First-principles data

orthorhombic BiSbSeTe₂ [Imm2, no. 44] (+0.75% uniaxial deformation along [100]) was studied in DFT-PBE, where its maximum distance from Sb to its first-shell neighbors equals 3.340 Å and its mean strain normal to the load axis equals -0.355 %.

Within DFT-PBEsol, orthorhombic In₂AlAs₂Sb [Imm2, no. 44] (under biaxial strain of -2.4% in the (010) plane) is found to have a maximum distance from Sb to its first-shell neighbors of 2.743 Å and a strain component in the direction normal to (010) of 1.872 %.